## WTa [No. 10], (010) facet, 11.3 Å film
GGA-PBEsol results
WF: 4.8 eV

## 2H-VS2 [P63/mmc], sheet, 4 layers
LDA results
remark: doubtful
WF: 6.2 eV

## Ti2CN [No. 65], (010) facet, 17.0 Å film
r²SCAN results
WF: 3.5 eV

## molybdenum(IV) telluride, V_{Mo}^{0} center in a sheet, 36-atom cell
LDA results
WF: 4.7 eV

## Al4Ba [No. 139], (100) facet, 11.3 Å film
GGA-PBEsol results
WF: 3.5 eV

## niobium(II) oxide [No. 221], (110) facet, 6.9 Å film
GGA-PBE results
WF: 3.1 eV

## MnP-type palladium monosilicide, (001) facet, 12.2 Å film
GGA-PBE results
WF: 4.5 eV

## Al2Ru [Fm-3m], (311) surface, 12.2 Å film
GGA-PBE results
WF: 4.1 eV

## ilmenite nickel titanium oxide [No. 148], (0001) facet, 13.6 Å film
LDA results
WF: 7.0 eV

## Ru2PtNi2Al5 [P4/mmm], (110) surface, 4.3 Å film
r²SCAN results
WF: 4.8 eV

## CrSiTe3, neutral Si-on-Cr antisite in a sheet, 30-atom cell
GGA-PBE results
WF: 4.5 eV

## AlBNP [No. 8], (010) facet, 4.6 Å film
LDA results
WF: 4.4 eV

## Sn2CdHgBa4 [No. 166], (10-10) facet, 5.2 Å film
r2SCAN+rVV10 results
WF: 2.3 eV

## WCrSi4 [C2/m], (010) surface, 9.4 Å film
GGA-PBE results
remark: doubtful
WF: 4.9 eV

## CoNiSi4 [P4/mmm], (101) surface, 12.4 Å film
GGA-PBE results
WF: 4.9 eV

## half-Heusler SnCuMg, (110) facet, 11.0 Å film
GGA-PBE results
WF: 4.2 eV

## fcc indium metal, (110) facet, 8.5 Å film
GGA-PBE results
WF: 3.7 eV
observed: In (tetragonal, In type, I4/mmm): work function = 4.08 eV

## CrSb2 [Pnnm], (001) surface, 7.8 Å film
GGA-PBE results
remark: not the ground state
WF: 4.2 eV

## β-molybdenum monoboride, (001) facet, 9.2 Å film
GGA-PBE results
WF: 4.3 eV

## GaInNSb [No. 160], (11-20) facet, 5.8 Å film
GGA-PBEsol results
remark: doubtful
WF: 4.7 eV

## W2Ta2CN3 [No. 156], (11-20) facet, 7.3 Å film
GGA-PBE results
WF: 4.2 eV

## AuMg3 [No. 194], (0001) facet, 8.5 Å film
GGA-PBE results
WF: 3.2 eV

## titanium(III) oxybromide [No. 59], free-standing 2D crystal, 2 layers
rev-vdW-DF2 results
WF: 5.1 eV

## C54-titanium disilicide, (010) facet, 6.1 Å film
LDA results
WF: 4.9 eV
observed: TiSi2 (Fddd): work function = 3.95 eV